We ran r2SCAN+D3(BJ) on Sb8S6TeSe5 (Pm) and found that its energy of mixing from Sb4S3Se3 and Sb4S3Te3 in the P21/m structure is 2.789 meV/atom and its hole mass (harmonic mean over directions) is 1.132 m_e.